Simulation summary

Diffusion of interstitial He in W (No. 223) (under 1 bar of He, as if the solution stayed dilute and no compound formed) was studied in r2SCAN+rVV10 + harmonic transition-state theory on rescaled r2SCAN geometries and vibrations (remark: not checked against measurements; rough, as the barrier is comparable to kT), where its log10 permeability in atoms/(m·s) at 100 °C equals -63.4, its log10 permeability in atoms/(m·s) at 400 °C equals -28.0 and its log10 permeability in atoms/(m·s) at 800 °C equals -11.5.
Diffusion of interstitial C in ZrSi2 (No. 63) (in the fastest direction, along [001], under 1 bar each of CH4 and H2, as if the solution stayed dilute and no compound formed) was studied in PBEsol + harmonic transition-state theory on rescaled r2SCAN geometries and vibrations (remark: not checked against measurements; the barrier within one plane is at rougher settings; one hop wasn't confirmed by a DFT saddle, so a barrier may be higher), where its log10 permeability in atoms/(m·s) at 100 °C equals -38.2, its log10 permeability in atoms/(m·s) at 400 °C equals -8.8 and its log10 permeability in atoms/(m·s) at 800 °C equals 5.0.
Within PBEsol + harmonic transition-state theory on rescaled r2SCAN geometries and vibrations, diffusion of interstitial O in Ti2CN (No. 141) (at rest O takes a site of N and pushes that atom out, in the fastest direction, along [001], under 1 bar each of H2O and H2, as if the solution stayed dilute and no compound formed) (remark: not checked against measurements; the lowest interstitial has a host atom off its site, which may take a high barrier to reach; in the undisturbed crystal it would dissolve less, bind to vacancies much more strongly and perhaps move faster; reaching this path from the most stable site may cost more) is found to have a log10 permeability in atoms/(m·s) at 100 °C of -46.8, a log10 permeability in atoms/(m·s) at 400 °C of -17.1 and a log10 permeability in atoms/(m·s) at 800 °C of -3.2.
Within r2SCAN+rVV10 + harmonic transition-state theory on rescaled r2SCAN geometries and vibrations, diffusion of interstitial N in TiC (No. 225) (at rest N takes a site of C and pushes that atom out, under 1 bar each of NH3 and H2, as if the solution stayed dilute and no compound formed) (remark: not checked against measurements; the lowest interstitial has a host atom off its site, which may take a high barrier to reach; in the undisturbed crystal it would dissolve less, bind to vacancies much more strongly and perhaps move faster) is found to have a log10 permeability in atoms/(m·s) at 100 °C of -40.3, a log10 permeability in atoms/(m·s) at 400 °C of -11.8 and a log10 permeability in atoms/(m·s) at 800 °C of 1.7.
Diffusion of interstitial S in TiSi (No. 62) (in the fastest direction, along [010], under 1 bar of S2, as if the solution stayed dilute and no compound formed) was studied in r2SCAN + harmonic transition-state theory (remark: not checked against measurements), where its log10 permeability in atoms/(m·s) at 100 °C equals -36.0, its log10 permeability in atoms/(m·s) at 400 °C equals -12.3 and its log10 permeability in atoms/(m·s) at 800 °C equals -1.3.
Diffusion of interstitial I in RhAl (No. 221) (under 1 bar each of HI and H2, as if the solution stayed dilute and no compound formed) was studied in r2SCAN+rVV10 + harmonic transition-state theory on rescaled r2SCAN geometries and vibrations (remark: not checked against measurements; the small cell strains the interstitial, raising its energy; the small cell strains the saddle, raising its energy), where its log10 permeability in atoms/(m·s) at 100 °C equals -163.3, its log10 permeability in atoms/(m·s) at 400 °C equals -83.1 and its log10 permeability in atoms/(m·s) at 800 °C equals -45.8.
Within r2SCAN + harmonic transition-state theory, Ar migration by the interstitial mechanism in TaN (P-6m2) (at rest Ar takes a site of N and pushes that atom out, in the fastest direction, along [001], under 1 bar of Ar, as if the solution stayed dilute and no compound formed) (remark: not checked against measurements; the small cell strains the interstitial, raising its energy; a lower, broken-up form of the interstitial isn't counted; the small cell strains the saddle, raising its energy; a lower path may have been missed; reaching this path from the most stable site may cost more) is found to have a log10 permeability in atoms/(m·s) at 100 °C of -252.9, a log10 permeability in atoms/(m·s) at 400 °C of -133.5 and a log10 permeability in atoms/(m·s) at 800 °C of -78.1.
Within RPBE + harmonic transition-state theory on rescaled r2SCAN geometries and vibrations, diffusion of interstitial Ar in Ti (No. 194) (in the fastest direction, within the (001) plane, under 1 bar of Ar, as if the solution stayed dilute and no compound formed) (remark: not checked against measurements) is found to have a log10 permeability in atoms/(m·s) at 100 °C of -83.9, a log10 permeability in atoms/(m·s) at 400 °C of -39.3 and a log10 permeability in atoms/(m·s) at 800 °C of -18.6.